The neutral Cu vacancy (V_Cu) in orthorhombic CuCoNiS4 (Imma) (calculated in a cell of 28 atoms) was studied in TM, where its density of states within about 0.4 eV of the Fermi level equals 0.420 states/eV per atom.
A sheet of ZrS2 (R-3m) (5 layers) was studied in r²SCAN+D3(BJ), where its hole mass (harmonic mean over directions) equals 1.984 m_e.
tetra-auricupride (AuCu) was studied in PET-OMat-S (machine-learned potential), where its elastic constant C44 equals 59.02 GPa, its Poisson's ratio (Hill average) equals 0.403, its longitudinal speed of sound in a polycrystal equals 3.495 km/s, its transverse speed of sound in a polycrystal equals 1.409 km/s and its elastic Debye temperature equals 193.1 K.
Within HISS, Ag2CuSbSe4 (I-42m) (remark: doubtful) is found to have a calculated band gap of 0.38 eV.